Computed values

crystal, space group, system, functional, remark, transition level above valence band (0/-1) [eV], transition level below conduction band (0/-1) [eV], transition level above valence band (-1/-2) [eV], transition level below conduction band (-1/-2) [eV]
In₃AlAs₄, P4̄3m, "point defect Ag_In, ordered alloy", DD-RSH-CAM, "spin-orbit coupling matters here, and is left out; may be too deep; less sure for a partly filled d or f shell", 0.39, 0.76, 0.79, 0.36